Relaxed structures from a DFT study of In on Hf's site near the interface of amorphous HfO2 on amorphous InGa3Zn2O8

They can include metastable forms and reference structures, such as a clean host or a free molecule. Learned potentials proposed many of the starting structures, and made any amorphous part.

A periodic cell (Ga30Hf39In11O160Zn20, charge +1), relaxed in HSE06:
260
Lattice="11 0 0 0 11 0 0 0 25.96" pbc="T T T"
O 6.295 8.41 0.021
Ga 0.875 4.882 0.179
O 0.627 1.346 0.383
Ga 1.813 9.367 0.563
O 4.515 5.769 0.716
O 4.284 10.996 0.653
O 0.556 8.047 0.82
O 10.282 5.861 0.942
O 3.453 8.475 0.9
Zn 4.752 1.898 0.992
In 9.744 2.446 1.108
O 7.716 9.964 1.332
Zn 7.285 0.855 1.73
O 1.832 5.51 1.68
O 7.182 5.872 1.722
Zn 7.078 7.975 1.8
In 9.781 9.819 1.857
O 1.02 10.366 1.946
Ga 1.392 1.29 2.14
O 6.21 2.626 2.142
Zn 5.704 4.588 2.084
Ga 4.496 9.783 2.087
O 3.141 2.027 2.185
Ga 0.512 6.775 2.275
O 0.582 3.016 2.408
In 3.465 6.772 2.437
O 9.037 7.787 2.357
O 9.339 0.871 2.485
O 8.897 3.734 2.55
Ga 8.899 5.62 2.541
Zn 2.615 3.844 2.703
O 5.206 8.082 2.863
O 5.767 0.054 2.988
O 1.721 7.856 3.15
O 4.223 4.92 3.365
O 10.597 5.785 3.55
O 3.332 10.173 3.463
Zn 7.543 2.888 3.613
Zn 4.037 1.011 3.701
Ga 1.508 9.659 3.737
Ga 0.163 4.064 3.897
O 10.284 9.644 3.999
O 1.164 0.742 4.085
O 8.194 6.051 4.306
In 10.076 0.796 4.511
In 9.032 7.964 4.501
Ga 6.73 10.641 4.475
O 1.897 4.265 4.575
Ga 5.419 7.872 4.712
O 7.075 8.875 4.682
O 3.465 6.898 4.89
O 8.013 0.944 4.955
O 10.25 2.956 5.045
O 6.603 3.569 5.094
Ga 3.458 5.055 5.157
O 3.684 1.942 5.286
Ga 7.212 5.196 5.55
O 1.611 9.303 5.595
O 5.889 6.434 5.714
O 5.86 0.211 5.993
In 1.9 1.241 6.019
Ga 2.745 8.015 6.134
Zn 5.067 2.897 6.159
O 4.555 8.687 6.349
O 9.713 7.899 6.46
O 10.789 0.318 6.558
Zn 10.998 9.32 6.671
Ga 7.431 1.082 6.768
Ga 10.45 3.382 6.813
O 4.069 4.516 6.833
Ga 4.721 10.368 7.125
O 1.045 2.611 7.339
O 10.532 5.128 7.302
O 7.935 5.188 7.273
O 3.016 0.017 7.409
Zn 5.639 7.231 7.408
O 6.31 2.311 7.57
O 9.084 2.316 7.576
Ga 9.127 6.594 7.608
O 2.031 7.412 7.715
O 8.287 10.754 7.809
Ga 9.903 0.636 8.192
Zn 0.924 5.877 8.275
O 7.38 7.633 8.251
O 5.754 10.38 8.635
In 7.687 3.597 8.658
O 0.39 9.823 8.669
Ga 4.22 4.655 8.758
O 4.533 6.631 8.878
Ga 7.438 9.403 8.867
Ga 2.186 10.33 8.907
Zn 1.8 2.626 9.035
Zn 5.451 1.549 9.188
O 3.776 2.87 9.182
O 10.178 6.896 9.209
Ga 2.843 7.372 9.449
O 6.02 4.62 9.567
O 2.354 5.453 9.614
O 3.446 9.159 9.556
O 1.979 0.75 10.025
O 9.892 0.996 10.024
Ga 10.707 8.683 9.997
O 7.165 2.059 10.081
O 8.938 9.31 10.143
In 6.338 6.633 10.158
O 8.849 4.172 10.437
O 6.42 8.82 10.499
O 1.32 7.84 10.597
Ga 4.858 9.878 10.633
O 1.068 3.122 10.746
Ga 9.536 5.878 10.674
O 4.853 0.697 10.803
Ga 8.291 0.934 10.983
Zn 0.45 0.449 11.118
O 8.133 6.858 11.212
In 3.328 1.942 11.256
Ga 1.806 4.763 11.38
Zn 7.21 3.5 11.529
O 3.481 3.968 11.722
O 10.969 5.34 11.675
Ga 7.934 8.811 11.703
O 5.044 6.629 11.792
O 0.09 9.621 11.865
In 10.255 3.147 12.004
O 7.707 10.694 12.197
O 4.455 9.332 12.33
O 8.36 2.117 12.466
Ga 4.68 5.041 12.504
Ga 1.11 8.058 12.482
O 0.017 1.304 12.827
O 2.081 6.366 12.847
O 6.187 4.115 12.959
O 2.875 0.917 13.054
Zn 5.626 8 13.081
O 1.276 3.752 13.31
O 10.57 7.428 13.402
O 7.52 8.259 13.4
Zn 10.451 10.437 13.497
Zn 3.351 10.123 13.577
O 9.681 4.201 13.785
Hf 0.214 5.524 13.841
Hf 7.454 0.858 14.034
Hf 1.553 1.986 14.098
O 2.051 8.676 14.08
O 4.233 5.252 14.345
Zn 8.911 7.475 14.505
O 5.788 2.081 14.742
Hf 3.076 6.916 14.699
O 8.96 10.735 14.704
O 4.855 7.9 14.878
Hf 5.701 4.069 15.029
O 6.135 10.657 15.12
O 0.596 10.819 15.127
O 8.491 2.17 15.318
O 1.595 5.643 15.36
O 3.022 2.356 15.531
O 7.272 5.131 15.56
O 10.03 5.959 15.572
O 0.405 2.239 15.74
Hf 9.07 4.134 15.788
O 3.418 10.349 15.808
Hf 9.939 0.905 16.099
O 7.973 7.952 16.135
Hf 4.705 1.039 16.15
Hf 6.173 8.856 16.16
Hf 1.314 9.375 16.334
O 2.535 7.658 16.597
O 10.825 8.071 16.806
O 4.349 9.969 16.871
O 5.36 3.983 17.015
O 10.874 4.12 17.052
Hf 0.574 6.163 17.071
Hf 1.806 2.982 17.164
O 5.405 7.374 17.528
O 10.029 10.396 17.481
O 5.946 1.258 17.636
O 8.359 4.337 17.69
Hf 6.772 5.677 17.793
O 3.474 1.905 17.925
O 9.504 1.87 17.867
Hf 8.914 8.588 17.853
O 7.125 9.632 17.878
O 2.097 4.837 17.999
O 2.002 10.073 17.989
Hf 3.573 7.996 18.438
O 1.024 1.735 18.534
O 8.135 6.883 18.698
Hf 5.262 2.897 18.837
Hf 9.974 3.673 18.9
O 10.696 5.768 18.919
O 1.61 7.538 19.054
Hf 10.155 0.482 19.23
In 6.51 0.097 19.378
Hf 2.689 0.539 19.35
O 5.984 4.867 19.387
O 3.762 6.402 19.614
O 10.053 8.401 19.566
O 6.936 2.265 19.833
Hf 1.716 5.625 19.933
O 3.687 9.451 19.867
O 4.616 1.049 20.036
O 8.528 10.714 20.082
O 8.778 4.546 20.231
O 0.806 10.781 20.22
O 0.676 3.902 20.298
O 4.152 3.499 20.44
O 9.855 2.099 20.461
Hf 9.407 6.484 20.459
Hf 0.788 8.767 20.567
O 2.333 1.66 21.113
O 6.251 9.863 21.12
Hf 4.7 5.356 21.187
O 0.344 6.776 21.312
Hf 7.608 3.316 21.376
O 8.064 7.702 21.351
Hf 0.529 2.329 21.565
O 2.628 5.622 21.736
Hf 4.455 9.105 21.813
Hf 8.161 9.646 21.861
Hf 4.197 2.048 22.002
O 6.587 4.938 21.976
O 5.301 7.221 21.98
O 2.316 8.464 21.982
O 10.32 9.461 21.99
O 9.071 5.652 22.443
O 4.161 -0.001 22.505
O 6.207 2.187 22.54
O 4.218 4.016 22.902
O 8.698 2.821 23.003
Hf 7.236 6.688 22.955
Hf 1.668 6.829 23.067
O 0.443 0.962 23.246
O 0.453 3.503 23.151
O 7.284 8.693 23.546
O 8.722 10.771 23.53
Hf 10.715 10.181 23.804
Hf 9.633 4.42 23.929
O 3.16 1.739 24.033
O 0.392 8.238 23.988
O 4.292 8.947 23.987
Hf 7.09 2.213 24.442
O 3.12 6.396 24.39
O 0.332 5.818 24.494
O 5.807 5.997 24.465
Hf 3.922 10.879 24.544
O 6.076 0.311 24.68
Hf 1.268 2.218 24.681
O 8.539 6.513 24.711
Hf 4.142 4.513 24.791
O 1.915 10.305 24.962
O 8.016 3.93 25.108
Hf 7.52 9.979 25.173
Hf 4.645 7.496 25.349
O 5.403 3.023 25.412
Hf 10.222 7.37 25.396
O 2.332 3.856 25.472
O 9.634 9.416 25.534
O 10.678 3.523 25.555
Zn 7.21 5.514 25.82
O 8.201 1.283 25.909

A periodic cell (Ga30Hf39In11O160Zn20, net moment 1 μB), relaxed in HSE06:
260
Lattice="11 0 0 0 11 0 0 0 25.96" pbc="T T T"
O 6.288 8.411 0.024
Ga 0.877 4.883 0.173
O 0.627 1.349 0.387
Ga 1.809 9.37 0.56
O 4.283 0.003 0.659
O 4.513 5.777 0.728
O 0.545 8.059 0.828
O 10.278 5.865 0.946
O 3.448 8.479 0.904
Zn 4.749 1.906 0.986
In 9.743 2.449 1.105
O 7.712 9.969 1.331
Zn 7.283 0.86 1.719
O 1.827 5.513 1.677
O 7.18 5.873 1.72
Zn 7.074 7.978 1.797
In 9.778 9.822 1.85
O 1.024 10.37 1.948
Ga 1.391 1.294 2.139
O 6.206 2.632 2.143
Zn 5.694 4.594 2.073
Ga 4.492 9.787 2.087
O 3.14 2.032 2.187
Ga 0.51 6.777 2.272
O 0.581 3.02 2.41
In 3.464 6.775 2.437
O 9.028 7.79 2.359
O 9.341 0.874 2.485
Ga 8.897 5.626 2.537
O 8.899 3.739 2.551
Zn 2.608 3.849 2.701
O 5.204 8.088 2.866
O 5.765 0.06 2.985
O 1.72 7.858 3.15
O 4.217 4.919 3.367
O 3.332 10.177 3.468
Zn 7.538 2.898 3.61
O 10.594 5.793 3.552
Zn 4.038 1.018 3.703
Ga 1.506 9.662 3.734
Ga 0.153 4.068 3.896
O 10.28 9.647 3.994
O 1.161 0.748 4.086
O 8.19 6.052 4.306
In 10.074 0.798 4.511
In 9.03 7.965 4.501
Ga 6.731 10.647 4.47
O 1.887 4.27 4.573
Ga 5.418 7.878 4.713
O 7.074 8.882 4.683
O 3.461 6.9 4.887
O 8.012 0.949 4.954
O 10.238 2.962 5.044
O 6.6 3.572 5.096
Ga 3.45 5.057 5.156
O 3.679 1.955 5.284
Ga 7.21 5.199 5.554
O 1.599 9.3 5.589
O 5.888 6.441 5.714
O 5.851 0.223 5.979
In 1.895 1.254 6.019
Ga 2.739 8.018 6.128
Zn 5.061 2.906 6.165
O 4.55 8.69 6.341
O 9.708 7.902 6.458
O 10.788 0.326 6.561
Zn 10.993 9.322 6.677
Ga 7.426 1.087 6.766
Ga 10.434 3.393 6.812
O 4.064 4.528 6.831
Ga 4.716 10.374 7.113
O 1.039 2.634 7.324
O 10.521 5.139 7.298
O 7.928 5.189 7.277
O 3.006 0.01 7.392
Zn 5.632 7.23 7.411
O 6.305 2.313 7.57
O 9.076 2.322 7.581
Ga 9.108 6.608 7.617
O 2.023 7.419 7.707
O 8.285 10.757 7.797
Ga 9.896 0.639 8.197
O 7.375 7.642 8.237
Zn 0.907 5.888 8.279
O 5.754 10.391 8.612
In 7.671 3.601 8.671
O 0.38 9.813 8.662
Ga 4.197 4.661 8.762
O 4.522 6.647 8.883
Ga 7.421 9.41 8.858
Ga 2.175 10.334 8.897
Zn 1.774 2.643 9.027
Zn 5.452 1.536 9.185
O 3.76 2.868 9.156
O 10.17 6.899 9.213
Ga 2.83 7.383 9.443
O 5.997 4.629 9.552
O 2.349 5.457 9.598
O 3.436 9.17 9.56
O 1.947 0.765 9.987
O 9.891 0.991 10.03
Ga 10.694 8.694 10.009
O 7.157 2.055 10.088
O 8.916 9.32 10.131
In 6.313 6.632 10.171
O 8.831 4.168 10.44
O 6.393 8.822 10.487
O 1.314 7.838 10.589
Ga 9.526 5.871 10.677
Ga 4.833 9.877 10.663
O 4.822 0.695 10.783
O 1.09 3.135 10.754
Ga 8.289 0.93 10.992
Zn 0.465 0.452 11.139
In 3.306 1.971 11.219
O 8.12 6.86 11.184
Ga 1.817 4.791 11.395
Zn 7.228 3.483 11.563
O 3.499 3.992 11.692
O 10.952 5.318 11.672
Ga 7.917 8.812 11.688
O 5.066 6.623 11.835
O 0.066 9.61 11.845
In 10.27 3.134 12.024
O 7.667 10.692 12.19
O 4.444 9.335 12.358
O 8.369 2.099 12.476
Ga 4.703 5.022 12.524
Ga 1.107 8.043 12.476
O 0.008 1.295 12.838
O 2.074 6.324 12.806
O 2.827 0.938 12.964
O 6.173 4.051 12.986
Zn 5.637 8.018 13.12
O 1.264 3.735 13.325
O 10.555 7.409 13.369
O 7.538 8.25 13.379
Zn 10.393 10.428 13.476
Zn 3.4 10.18 13.63
O 9.676 4.195 13.788
Hf 0.206 5.52 13.841
O 2.054 8.615 14.048
Hf 7.412 0.837 14.056
Hf 1.585 1.978 14.113
O 4.231 5.218 14.352
Zn 8.915 7.485 14.509
Hf 3.101 6.9 14.683
O 8.909 10.712 14.707
O 5.744 2.01 14.779
O 4.87 7.88 14.907
Hf 5.652 3.992 15.072
O 0.49 10.755 15.102
O 6.127 10.601 15.158
O 8.478 2.156 15.319
O 1.597 5.66 15.341
O 3.049 2.425 15.522
O 7.245 5.064 15.563
O 10.025 5.962 15.572
O 3.25 10.521 15.557
O 0.44 2.161 15.773
Hf 9.057 4.124 15.786
Hf 9.918 0.871 16.099
O 7.969 7.911 16.142
Hf 4.652 0.902 16.19
Hf 6.159 8.832 16.243
Hf 1.464 9.411 16.224
O 2.6 7.64 16.585
O 10.9 8.108 16.763
O 10.901 4.119 17.023
O 5.36 3.998 17.059
Hf 0.6 6.193 17.052
Hf 1.818 2.979 17.163
O 4.582 9.881 17.265
O 9.959 10.41 17.515
O 5.957 1.244 17.648
O 5.435 7.302 17.556
O 8.388 4.331 17.695
Hf 6.781 5.659 17.805
Hf 8.979 8.551 17.815
O 3.475 1.869 17.914
O 9.523 1.884 17.866
O 7.217 9.6 17.92
O 2.04 10.09 17.942
O 2.118 4.841 17.991
Hf 3.608 8.065 18.414
O 1.031 1.765 18.572
O 8.167 6.863 18.705
Hf 5.269 2.873 18.834
Hf 10.012 3.682 18.884
O 10.724 5.782 18.899
O 1.639 7.557 19.036
Hf 10.144 0.493 19.236
Hf 2.692 0.522 19.348
In 6.521 0.075 19.355
O 6.013 4.85 19.416
O 3.791 6.445 19.623
O 10.074 8.408 19.567
O 6.941 2.262 19.84
Hf 1.753 5.646 19.909
O 3.582 9.467 19.941
O 4.619 1.044 20.046
O 8.524 10.776 20.146
O 8.815 4.548 20.232
O 0.805 10.776 20.199
O 0.704 3.929 20.307
O 4.147 3.5 20.43
Hf 9.425 6.493 20.445
O 9.87 2.125 20.463
Hf 0.828 8.771 20.548
O 2.341 1.644 21.131
O 6.239 9.833 21.094
Hf 4.717 5.363 21.163
O 0.366 6.783 21.298
Hf 7.625 3.325 21.357
O 8.079 7.704 21.356
Hf 0.548 2.351 21.55
O 2.645 5.629 21.728
Hf 4.449 9.103 21.825
Hf 8.16 9.65 21.852
Hf 4.209 2.045 21.985
O 6.599 4.941 21.983
O 5.306 7.219 21.994
O 2.307 8.466 22.025
O 10.325 9.464 21.986
O 4.185 0.001 22.519
O 6.218 2.191 22.542
O 9.085 5.661 22.45
O 4.222 4.009 22.895
Hf 7.237 6.692 22.949
O 8.703 2.823 23.001
Hf 1.664 6.821 23.055
O 0.44 0.968 23.244
O 0.462 3.509 23.154
O 7.263 8.702 23.542
O 8.719 10.769 23.532
Hf 10.714 10.182 23.789
Hf 9.639 4.417 23.919
O 3.162 1.74 24.044
O 0.387 8.236 23.993
O 4.287 8.95 23.999
Hf 7.095 2.221 24.433
O 3.117 6.391 24.393
O 0.329 5.819 24.499
O 5.802 5.995 24.472
Hf 3.925 10.885 24.547
O 6.081 0.32 24.692
Hf 1.27 2.214 24.677
O 8.528 6.538 24.716
Hf 4.141 4.511 24.773
O 1.915 10.312 24.963
O 8.02 3.94 25.101
Hf 7.517 9.975 25.165
Hf 4.641 7.492 25.347
O 5.407 3.032 25.413
Hf 10.218 7.374 25.395
O 2.334 3.856 25.472
O 9.631 9.42 25.535
O 10.679 3.525 25.556
Zn 7.211 5.519 25.815
O 8.207 1.299 25.912

A periodic cell (Ga30Hf39In11O160Zn20, charge -1), relaxed in HSE06:
260
Lattice="11 0 0 0 11 0 0 0 25.96" pbc="T T T"
O 6.294 8.396 0.026
Ga 0.884 4.87 0.17
O 0.629 1.337 0.381
Ga 1.815 9.356 0.553
O 4.29 0 0.661
O 4.516 5.773 0.743
O 0.562 8.037 0.817
O 3.457 8.473 0.907
Zn 4.751 1.906 0.975
O 10.279 5.854 0.951
In 9.736 2.446 1.093
O 7.709 9.963 1.335
Zn 7.28 0.857 1.709
O 1.83 5.506 1.677
O 7.188 5.868 1.716
Zn 7.081 7.971 1.793
In 9.778 9.824 1.842
O 1.028 10.361 1.94
Ga 1.393 1.293 2.126
O 6.205 2.632 2.146
Zn 5.693 4.593 2.063
Ga 4.499 9.784 2.084
O 3.143 2.029 2.18
Ga 0.514 6.771 2.268
O 0.582 3.02 2.401
In 3.468 6.773 2.436
O 9.036 7.789 2.357
O 9.347 0.872 2.479
Ga 8.902 5.623 2.533
O 8.904 3.736 2.552
Zn 2.611 3.846 2.693
O 5.214 8.089 2.865
O 5.77 0.062 2.983
O 1.721 7.854 3.148
O 4.219 4.915 3.367
O 3.338 10.178 3.464
Zn 7.539 2.9 3.609
O 10.597 5.793 3.554
Zn 4.045 1.021 3.697
Ga 1.51 9.664 3.721
Ga 0.151 4.065 3.885
O 10.282 9.653 3.986
O 1.168 0.757 4.072
O 8.191 6.055 4.303
In 10.083 0.802 4.502
In 9.039 7.967 4.495
Ga 6.743 10.66 4.465
O 1.885 4.266 4.565
Ga 5.434 7.888 4.708
O 7.087 8.895 4.682
O 8.023 0.966 4.944
O 3.467 6.902 4.878
O 10.232 2.967 5.037
O 6.605 3.579 5.098
Ga 3.446 5.059 5.145
O 3.685 1.969 5.275
Ga 7.215 5.205 5.561
O 1.6 9.311 5.572
O 5.9 6.455 5.716
O 5.862 0.254 5.963
In 1.895 1.278 6.007
Ga 2.745 8.033 6.106
Zn 5.065 2.917 6.171
O 4.555 8.708 6.317
O 9.717 7.912 6.45
O 10.8 0.343 6.551
Zn 0.002 9.334 6.671
Ga 7.451 1.113 6.76
Ga 10.421 3.409 6.804
O 4.066 4.546 6.816
Ga 4.72 10.395 7.086
O 1.036 2.661 7.303
O 7.936 5.191 7.28
O 10.52 5.157 7.277
O 3.009 0.023 7.368
Zn 5.634 7.251 7.408
O 6.32 2.327 7.571
O 9.08 2.333 7.589
Ga 9.104 6.625 7.616
O 2.016 7.452 7.683
O 8.305 10.774 7.782
Ga 9.92 0.644 8.205
O 7.387 7.66 8.211
Zn 0.893 5.922 8.264
O 0.379 9.838 8.648
O 5.775 10.399 8.569
In 7.668 3.618 8.707
Ga 4.186 4.694 8.746
Ga 7.428 9.425 8.835
O 4.516 6.69 8.877
Ga 2.176 10.373 8.886
Zn 1.74 2.684 9.016
O 3.744 2.9 9.115
Zn 5.505 1.514 9.164
O 10.174 6.914 9.204
Ga 2.82 7.42 9.417
O 5.976 4.663 9.506
O 3.434 9.203 9.547
O 2.342 5.494 9.562
O 1.937 0.809 9.957
O 9.923 1 10.038
Ga 10.694 8.725 10.007
O 7.17 2.072 10.116
O 8.913 9.352 10.11
In 6.318 6.643 10.161
O 8.798 4.19 10.467
O 6.389 8.835 10.457
O 1.32 7.869 10.572
O 4.806 0.7 10.721
Ga 9.528 5.877 10.678
Ga 4.835 9.886 10.662
O 1.102 3.187 10.751
Ga 8.316 0.937 10.989
In 3.347 2.063 11.134
O 8.132 6.894 11.149
Zn 0.515 0.489 11.18
Ga 1.824 4.867 11.374
Zn 7.296 3.474 11.679
O 3.502 4.078 11.654
O 10.96 5.353 11.663
Ga 7.911 8.833 11.662
O 0.059 9.628 11.818
O 5.166 6.613 11.875
In 10.354 3.11 12.097
O 7.632 10.71 12.169
O 4.464 9.357 12.362
O 8.454 2.065 12.493
Ga 4.767 5.006 12.536
Ga 1.118 8.073 12.471
O 2.065 6.359 12.773
O 2.921 1.069 12.87
O 0.123 1.281 12.915
O 6.062 3.834 13.037
Zn 5.668 8.048 13.157
O 1.216 3.751 13.351
O 10.573 7.446 13.377
O 7.574 8.268 13.351
Zn 10.353 10.444 13.45
Zn 3.415 10.282 13.577
O 9.602 4.26 13.723
Hf 0.186 5.541 13.836
O 2.106 8.656 14.015
Hf 7.401 0.826 14.071
Hf 1.797 2.048 14.159
O 4.231 5.267 14.312
Zn 8.959 7.575 14.504
Hf 3.125 6.931 14.654
O 8.851 10.695 14.708
O 5.719 1.864 14.893
O 4.889 7.89 14.916
O 0.284 10.515 15.133
Hf 5.332 3.811 15.178
O 6.156 10.47 15.187
O 8.54 2.137 15.295
O 1.598 5.719 15.299
O 3.013 10.897 15.374
O 3.157 2.899 15.457
O 7.053 4.9 15.576
O 10.007 5.927 15.568
Hf 8.905 4.146 15.695
O 0.675 1.92 15.83
Hf 9.956 0.821 16.094
O 8.013 7.814 16.151
Hf 1.548 9.436 16.157
Hf 4.739 0.571 16.285
Hf 6.19 8.724 16.341
O 2.663 7.665 16.561
O 10.959 8.082 16.761
O 10.956 4.04 16.946
Hf 0.599 6.157 17.013
Hf 1.886 2.994 17.172
O 5.303 3.971 17.166
O 4.7 9.737 17.355
O 9.952 10.389 17.545
O 5.461 7.187 17.566
O 6.02 1.184 17.702
O 8.432 4.308 17.657
O 3.498 1.768 17.83
Hf 6.777 5.575 17.819
Hf 9.061 8.48 17.8
O 9.571 1.851 17.86
O 7.333 9.526 17.947
O 2.12 10.1 17.896
O 2.135 4.861 17.978
Hf 3.65 8.109 18.384
O 1.075 1.82 18.648
O 8.185 6.807 18.712
Hf 10.067 3.652 18.826
Hf 5.285 2.789 18.864
O 10.746 5.762 18.861
O 1.677 7.574 19.04
Hf 2.68 0.511 19.335
Hf 10.136 0.47 19.251
In 6.538 10.978 19.345
O 6.067 4.774 19.469
O 3.827 6.447 19.627
O 10.097 8.373 19.582
O 6.954 2.209 19.879
Hf 1.788 5.664 19.889
O 4.606 1.016 20.048
O 3.524 9.453 19.989
O 8.854 4.508 20.196
O 0.812 10.739 20.162
O 8.529 10.775 20.19
O 0.727 3.953 20.312
O 4.133 3.473 20.423
Hf 9.437 6.459 20.419
O 9.889 2.12 20.461
Hf 0.868 8.75 20.544
Hf 4.731 5.341 21.145
O 6.241 9.781 21.088
O 2.342 1.608 21.167
Hf 7.65 3.323 21.334
O 0.385 6.762 21.288
O 8.107 7.678 21.367
Hf 0.568 2.374 21.526
O 2.665 5.62 21.723
Hf 4.441 9.077 21.827
Hf 8.177 9.624 21.857
Hf 4.215 2.02 21.98
O 6.606 4.923 22.002
O 5.316 7.196 22.005
O 10.337 9.462 21.988
O 2.306 8.446 22.066
O 9.091 5.619 22.433
O 6.22 2.181 22.549
O 4.207 10.979 22.528
O 4.219 3.985 22.892
Hf 7.244 6.67 22.938
O 8.702 2.808 23.002
Hf 1.662 6.79 23.048
O 0.439 0.962 23.244
O 0.469 3.504 23.156
O 7.269 8.683 23.55
O 8.725 10.749 23.541
Hf 10.723 10.174 23.784
Hf 9.643 4.399 23.913
O 0.38 8.217 23.992
O 4.291 8.933 24.008
O 3.17 1.721 24.056
Hf 7.1 2.211 24.419
O 3.121 6.372 24.397
O 0.333 5.805 24.506
O 5.806 5.974 24.482
Hf 3.934 10.869 24.547
O 6.088 0.307 24.697
Hf 1.273 2.2 24.667
O 8.539 6.51 24.703
Hf 4.144 4.496 24.758
O 1.921 10.296 24.96
O 8.033 3.918 25.114
Hf 7.522 9.961 25.163
Hf 4.647 7.473 25.345
O 5.415 3.027 25.413
Hf 10.22 7.362 25.392
O 2.341 3.842 25.474
O 9.636 9.408 25.548
O 10.687 3.513 25.556
Zn 7.221 5.501 25.811
O 8.211 1.286 25.913
